Within r²SCAN, cleavage through a sheet of Pb on Rh sites in the (111) plane of Rh (Fm-3m) (4.0 Pb per nm² or 1 per 4 primitive cells of the plane, neutral cell, cut between atomic planes 2.19 Å apart) (remark: r2SCAN probably overstates the clean faces' magnetism) is found to have a rigid-body separation energy E_sep at a crack opening of 0.25 Å of 0.356 J/m², a rigid-body separation energy E_sep at a crack opening of 0.45 Å of 0.877 J/m², a rigid-body separation energy E_sep at a crack opening of 0.65 Å of 1.408 J/m², a rigid-body separation energy E_sep at a crack opening of 0.9 Å of 1.987 J/m², a rigid-body separation energy E_sep at a crack opening of 1.4 Å of 2.787 J/m² and a rigid-body separation energy E_sep at a crack opening of 2.2 Å of 3.359 J/m².